Al4CN2O (I-42m), at 12 GPa | PBEsol (remark: without LO-TO splitting) | maximum zone-center phonon frequency (no LO-TO splitting) 873 1/cm
TiAu₂Ga (P6₃/mmc), on the lattice of TiPt2Ga | r2SCAN+SOC | calculated bandgap 0.00 eV
In₄GaP₄Sb (Imm2) | r²SCAN (remark: without LO-TO splitting) | maximum zone-center phonon frequency (no LO-TO splitting) 333 1/cm
InAl₃NAs₃ (P3m1) | r²SCAN | V/N 20.9 Å3/atom
CaTiNiAs₂ (I4̄m2) | PET-OMat-S (machine-learned potential) | C44 12.80 GPa | νH 0.368 | polycrystalline longitudinal elastic wave velocity vl 4.243 km s⁻¹ | isotropic aggregate VS 1.941 km s⁻¹ | θD from elastic constants 243.1 K
wurtzite zinc oxide | HISS | calculated bandgap 3.45 eV [experiment: band gap = 3.37 eV (wurtzite, bulk)]
In3GaAl2N6 (P3m1) | HSE06 | calculated bandgap 1.62 eV
MgPt₂Ni (C2/m) | SOGGA | magnetic moment 0.15 Bohr magnetons per atom